DFT results

[transition-state theory with Eckart tunneling on ωB97M-V//ωB97X-D3(BJ)] gas-phase oxidative addition Ir(MeCp) + CH3OH → IrH(CH3O)(MeCp) (remark: this method missed its lab check on rates; needs a change of spin, so may be far slower; overstated, as the saddle lies below the reactants; may be far slower at low pressure; strong spin-orbit coupling is left out): log10 of the high-pressure rate constant k∞ (cm³ molecule⁻¹ s⁻¹) on the singlet potential energy surface at T = 100 °C = -9.4, log10 of the high-pressure rate constant k∞ (cm³ molecule⁻¹ s⁻¹) on the singlet potential energy surface at T = 200 °C = -9.5, log10 of the high-pressure rate constant k∞ (cm³ molecule⁻¹ s⁻¹) on the singlet potential energy surface at T = 300 °C = -10.1, log10 of the high-pressure rate constant k∞ (cm³ molecule⁻¹ s⁻¹) on the singlet potential energy surface at T = 400 °C = -10.8
[DFT-HSE06] cubic carbon (space group Fd-3m), O–vacancy pair, charge -1, spin 3/2, about Cs symmetry, nucleus: C with 3 C at 1.49 to 1.50 Å, 4.23 Å from the atom with the most spin, mean of 3 alike (remark: the ground state is unsure): smallest-magnitude principal value of the ¹³C hyperfine tensor = 72.8 MHz, principal ¹³C hyperfine coupling constant of intermediate magnitude = 73.1 MHz, ¹³C hyperfine tensor eigenvalue with the largest absolute value = 129 MHz, part of the ¹³C hyperfine constant a_iso due to core-electron spin polarization = -20.6 MHz